Calculated properties

| Crystal | Case | Method | r(H–N) for the bond made in the reaction [angstrom] | MBO(H–N) for the bond formed during the reaction |
|---|---|---|---|---|
| the product complex of the gas-phase protolysis Sn(N(CH3)2)4 + CH3OH → Sn(N(CH3)2)3(CH3O) + HN(CH3)2 | singlet | ωB97X-D3(BJ) | 1.02 | 0.94 |